Calculations on CaC2-III [C2/m] with r2SCAN meta-GGA yield a calculated Eg of 2.61 eV.

Calculations on MgTe6O13 [R-3] with HSE06 hybrid DFT yield a calculated Eg of 4.26 eV.

Calculations on MnTi7O16 [P2/m] with HSE06 hybrid DFT yield a calculated Eg of 2.67 eV.

Calculations on PbTe23S12O84 [P1] with HSE06 hybrid DFT yield a calculated Eg of 2.84 eV.